r²SCAN run on V_O–H complex near the a-Al2O3/a-InGa3Zn2O8 interface, at a depth of 5.2 Å in amorphous Al2O3 from interface 1 (remark: one site in one model; a lower structure may be missing; not checked against measurements) finished: H binding energy with EF at the conduction band edge of a-InGa3Zn2O8 (free-atom reference, positive = bound) = 2.99 eV
HSE06 run on O on As's site with added H near the interface of Al2O3 on As-terminated In0.5Ga0.5As(001), 4.4 Å deep in In0.5Ga0.5As, interface 1, top As-terminated In0.5Ga0.5As(001)/Al2O3 interface (remark: one site in one model; includes a wider rearrangement of the stack; not checked against measurements) finished: H binding energy relative to the gas-phase atom (positive when bound, electron chemical potential at the In0.5Ga0.5As CBM) = 2.59 eV
r²SCAN run on missing gallium atom with added H near the interface of amorphous HfO2 on amorphous InGa3Zn2O8, at a depth of 3.0 Å in amorphous InGa3Zn2O8 from interface 1 (remark: one site in one model; includes a wider rearrangement of the stack; not checked against measurements) finished: binding energy Eb referenced to an isolated H atom, positive for a bound state, with the defect charge unchanged at 0 = 3.77 eV, binding energy Eb referenced to an isolated H atom, positive for a bound state, with the defect charge unchanged at -1 = 3.73 eV, H binding energy with EF at the conduction band edge of a-InGa3Zn2O8 (free-atom reference, positive = bound) = 3.90 eV
HISS run on Al_In + H near the interface of amorphous HfO2 on amorphous In2O3, at a depth of 3.0 Å in amorphous In2O3 from interface 1 (remark: one site in one model; not checked against measurements) finished: binding energy Eb referenced to an isolated H atom, positive for a bound state, with the defect charge unchanged at +2 = 3.53 eV, binding energy Eb referenced to an isolated H atom, positive for a bound state, with the defect charge unchanged at +1 = 5.06 eV, energy released on binding a free H atom, with the Fermi level at the valence-band maximum of amorphous In2O3 = 6.22 eV, energy gain on capture of a free H atom (positive if bound), Fermi level at the centre of the a-In2O3 gap = 4.74 eV, H binding energy with EF at the conduction band edge of a-In2O3 (free-atom reference, positive = bound) = 3.47 eV
HSE06 run on an O vacancy with added H near the interface of amorphous SiO2 on amorphous InGaZnO4 (model 2), 1.7 Å into the amorphous SiO2 from interface 1 (remark: one site in one model; includes a wider rearrangement of the stack; the passivant doesn't stay bonded at the defect; not checked against measurements) finished: binding energy Eb referenced to an isolated H atom, positive for a bound state, with the defect charge unchanged at +2 = 3.15 eV
r²SCAN run on a Si dangling bond (backed by three Si) with added H near the interface of SiO2 on Si(001) (model 3), 0.9 Å into the Si from interface 2 (remark: one site in one model; a lower structure may be missing; the same calculation in HSE06 missed its lab check) finished: binding energy Eb referenced to an isolated H atom, positive for a bound state, with the defect charge unchanged at 0 = 3.39 eV, energy required to remove H as a free atom with EF at the top of the Si valence band = 3.39 eV, hydrogen binding energy referenced to the free atom for a Fermi level in the middle of the silicon band gap (positive when bound) = 3.39 eV, binding energy Eb with respect to a free H atom (EF at the Si CBM, Eb > 0 if bound) = 3.30 eV
r²SCAN run on V_O–H complex near the a-Al2O3/a-SiO2 interface, at a depth of 1.2 Å in amorphous Al2O3 from interface 1 (remark: one site in one model; not checked against measurements) finished: binding energy Eb referenced to an isolated H atom, positive for a bound state, with the defect charge unchanged at +1 = 3.75 eV, binding energy Eb referenced to an isolated H atom, positive for a bound state, with the defect charge unchanged at 0 = 2.25 eV, H binding energy with EF at the conduction band edge of a-Al2O3 (free-atom reference, positive = bound) = 3.79 eV
HSE06 run on V_O–H complex near the a-HfO2/a-SiO2 interface, at a depth of 1.2 Å in amorphous HfO2 from interface 1 (remark: one site in one model; includes a wider rearrangement of the stack; its rebonding leaves an atom further out short of a bond; its depth differs with its charge; not checked against measurements) finished: H binding energy with EF at the conduction band edge of a-HfO2 (free-atom reference, positive = bound) = 3.78 eV
HSE06 run on Si_Zn + H near the interface of amorphous Al2O3 on amorphous InGaZn4O7, at a depth of 2.6 Å in amorphous InGaZn4O7 from interface 1 (remark: one site in one model; not checked against measurements) finished: binding energy Eb referenced to an isolated H atom, positive for a bound state, with the defect charge unchanged at +2 = 1.81 eV, H binding energy with EF at the conduction band edge of a-InGaZn4O7 (free-atom reference, positive = bound) = 2.38 eV
HISS run on Al_In + H near the interface of amorphous Al2O3 on amorphous In3GaZn2O8, at a depth of 0.1 Å in amorphous Al2O3 from interface 1 (remark: one site in one model; includes a wider rearrangement of the stack; not checked against measurements) finished: binding energy Eb referenced to an isolated H atom, positive for a bound state, with the defect charge unchanged at +1 = 5.03 eV, energy gain on capture of a free H atom (positive if bound), Fermi level at the centre of the a-In3GaZn2O8 gap = 4.64 eV, H binding energy with EF at the conduction band edge of a-In3GaZn2O8 (free-atom reference, positive = bound) = 3.04 eV
r²SCAN run on N_O + H near the interface of amorphous HfO2 on amorphous In3GaZn2O8, at a depth of 6.4 Å in amorphous In3GaZn2O8 from interface 1 (remark: one site in one model; includes a wider rearrangement of the stack; not checked against measurements) finished: binding energy Eb referenced to an isolated H atom, positive for a bound state, with the defect charge unchanged at +2 = 3.22 eV
HISS run on an O vacancy with added H near the interface of amorphous HfO2 on amorphous InGaZn4O7, 0.6 Å into the amorphous InGaZn4O7 from interface 1 (remark: one site in one model; not checked against measurements) finished: binding energy Eb referenced to an isolated H atom, positive for a bound state, with the defect charge unchanged at +1 = 3.49 eV